[r2SCAN+D3(BJ)-ATM+SOC] Pt₃Ru₄ (110) (I4/mmm, tetragonal), 9.5 Å film: electron work function = 5.16 eV
[GGA-PBEsol] Mg₂NbPd₃ (110) (P4/mmm, tetragonal), 4.1 Å film: electron work function = 4.14 eV
[GGA-PBEsol] Ag₉Cu (110) (P4/m, tetragonal), 4.5 Å film (remark: doubtful: the k-mesh, or the interpolation on it, may be too coarse): electron work function = 4.22 eV
[GGA-PBEsol] Au8Ag (I4/mmm), (110) surface, 12.2 Å film: electron work function = 5.14 eV
[r²SCAN] Fe2Ir3Zn (P4/mmm), (110) surface, 3.8 Å film (remark: doubtful): electron work function = 4.96 eV
[LDA] AlAu₂, thin (001)-oriented layer, about 11 Å thick: electron work function = 4.96 eV
[HISS] AuHfN, thin (010)-oriented layer, about 10 Å thick (on the ordered crystal's own axes): electron work function = 3.94 eV
[AM05] GeSc (001) (I4₁/amd, tetragonal), 10.0 Å film: electron work function = 2.43 eV
[r²SCAN] Pd3Te2, (010) film, about 11 Å thick: electron work function = 4.64 eV
[GGA-PBEsol] In₄PtSc₅ (101) (P4/mmm, tetragonal), 9.6 Å film: electron work function = 3.57 eV
[r²SCAN] Ag₅Al (101̄0) (P3̄m1, trigonal), 10.0 Å film: electron work function = 4.18 eV
[BLYP] Al₂Pd₂Zn₃ (001) (C2/m, monoclinic), 12.6 Å film: electron work function = 3.98 eV